Task: estimate the HSE06 result for La on Zr's site next to interstitial H in ZrSiO4 (I41/amd) (charge -1, spin 1/2, about C1 symmetry, nucleus: H with 1 O at 0.99 Å, part of the defect, 2.61 Å from the atom with the most spin) (remark: this charge is never the stable one).
Answer: isotropic ¹H HFCC a_iso 8.67 MHz, T(¹H) (A∥ = A_iso + 2T) 4.24 MHz, integrated spin magnetization in the atom's Voronoi volume 0.016 electrons and local s-channel spin population (PAW-sphere projection) 0.002 electrons